With DFT (PBEsol), we obtain for cubic O₃PbV (remark: doubtful) a net magnetic moment μ of 0.07 μ_B/atom.
With DFT (PBE), we obtain for SrCoSO in Cmcm (on the lattice of BaCoSO) a net magnetic moment μ of 0.75 μ_B/atom.
Calculations on TaNb2MoCo8 in R3m (+2% biaxial strain in the (0001) plane, other dimensions held) with DFT (PBEsol) (remark: doubtful) yield a net magnetic moment μ of 0.13 μ_B/atom.
With DFT (PBEsol), we obtain for Co₂Cu₂NiRu₃ in C222 a net magnetic moment μ of 0.30 μ_B/atom.
With DFT (PBEsol), we obtain for FeMn in Pm-3m (ε_[111] = -1.5%, uniaxial) a net magnetic moment μ of 1.51 μ_B/atom.
As measured, Fe0.5Ni0.5 (alloy, Fm-3m) has a saturation moment per atom of 1.56 μB (single crystal, 300 K, disordered, volume magnetization). With MS2, we obtain for L10 FeNi in P4/mmm a net magnetic moment μ of 1.72 μ_B/atom.
With DFT (PBE), we obtain for GeNi₂Ru in Fm-3m (remark: doubtful) a net magnetic moment μ of 0.09 μ_B/atom.
Calculations on NaTmO2 in I41/amd (+3% biaxial strain in the (001) plane, other dimensions held) with DFT (PBE) yield a net magnetic moment μ of 0.50 μ_B/atom.
With DFT (PBE), we obtain for iron aluminate spinel (ε_[110] = -2%, uniaxial) a net magnetic moment μ of 0.00 μ_B/atom.
With SCAN, we obtain for a two-dimensional crystal of Bi₂MnSe₄ a net magnetic moment μ of 0.71 μ_B/atom.
Calculations on a two-dimensional crystal of chromium tribromide (biaxial strain ε_∥ = +1.5%) with HSE06 hybrid DFT yield a net magnetic moment μ of 0.75 μ_B/atom.
Measurements on Co (Fm-3m) find a saturation moment per atom of 1.7 μB (fcc, bulk phase value). Calculations on fcc cobalt with DFT (PBE) yield a net magnetic moment μ of 1.69 μ_B/atom.
Calculations on CoPdSc in Imma with DFT (PBE) yield a net magnetic moment μ of 0.33 μ_B/atom.
With DFT (PBEsol), we obtain for Fe₆MnPdPt₂ in P4mm (ε_[001] = +0.5%, uniaxial) a net magnetic moment μ of 1.65 μ_B/atom.
With HSE03, we obtain for iron(III) bromide in R-3 (under biaxial strain of -2.4% in the (0001) plane) a net magnetic moment μ of 0.00 μ_B/atom.
With DFT (PBE), we obtain for Fe₂O₆SrZr in R32 a net magnetic moment μ of 0.00 μ_B/atom.
Calculations on IrRuCo2 in P4/mmm (on the lattice of TaRuCo2) with DFT (PBE) yield a net magnetic moment μ of 0.54 μ_B/atom.
With DFT (PBEsol), we obtain for Gd₂Zn₁₇ in R-3m a net magnetic moment μ of 0.74 μ_B/atom.
Calculations on dicalcium ruthenate in Cmce (+1.5% uniaxial deformation along [010], cell otherwise fixed) with DFT (PBEsol) yield a net magnetic moment μ of 0.18 μ_B/atom.
With DFT (PBE), we obtain for B₆La₃Ni₈ in Fmmm a net magnetic moment μ of 0.00 μ_B/atom.
With DFT (PBE), we obtain for La₂Ni₃Si₂ in P2₁/c a net magnetic moment μ of 0.00 μ_B/atom.
Calculations on a two-dimensional crystal of Br₃Cl₃V₂ with PBEsol+U yield a net magnetic moment μ of 0.50 μ_B/atom.
With DFT (PBEsol), we obtain for ClMn₂P in P3m1 (remark: not the ground state) a net magnetic moment μ of 1.51 μ_B/atom.
Calculations on FeCoPt in C2/m (+2% biaxial strain in the (100) plane) with DFT (PBEsol) yield a net magnetic moment μ of 1.60 μ_B/atom.